Simulation summary

InGaY2N4 in P-42m, tetragonal, (100) biaxial strain, ε_∥ = +1.5%, ε_⊥ = 0 by DFT-PBE -> mean distance to the nearest neighbour 2.134 Å, shortest distance from Y to its first shell of neighbours 2.265 Å, longest distance from Y to its first shell of neighbours 2.265 Å
RuCo5 in P-3m1, trigonal, (0001) biaxial strain, ε_∥ = -3.6%, ε_⊥ = 0 by DFT-PBE -> mean distance to the nearest neighbour 2.438 Å, shortest distance from Ru to its first shell of neighbours 2.475 Å, longest distance from Ru to its first shell of neighbours 2.657 Å
CoNiIn in P3m1, trigonal, in the unit cell of CoNiGe by DFT-PBEsol -> mean distance to the nearest neighbour 2.410 Å, mean distance from the In site to its 11 nearest neighbours 2.536 Å
Sn2SbVO6 in Pmm2, on the lattice of Sn2SbNbO6 by DFT-PBEsol -> mean distance to the nearest neighbour 1.989 Å, mean distance from the V site to its 4 nearest neighbours 1.880 Å
WCrO6 in P4/mmm, tetragonal, in the unit cell of WMoO6 by DFT-PBEsol -> mean distance to the nearest neighbour 1.881 Å, mean distance from the Cr site to its 6 nearest neighbours 1.882 Å
ordered W0.5Mo0.5S2 in P-3m1, trigonal, (0001) biaxial strain, ε_∥ = +1.5%, ε_⊥ = 0 by PBE+D3(BJ) -> mean distance to the nearest neighbour 2.414 Å, shortest distance from W to its first shell of neighbours 2.417 Å, longest distance from W to its first shell of neighbours 2.418 Å
ZrTaSi2 in P2_1/m, monoclinic, -2.4% [001] uniaxial strain, lateral dimensions fixed by DFT-PBEsol -> mean distance to the nearest neighbour 2.523 Å, shortest distance from Ta to its first shell of neighbours 2.607 Å, longest distance from Ta to its first shell of neighbours 2.760 Å
SbB7N8 in P-6m2, on the lattice of AlB7N8 by PBE+D3(BJ) -> mean distance to the nearest neighbour 1.507 Å, mean distance from the Sb site to its 3 nearest neighbours 1.507 Å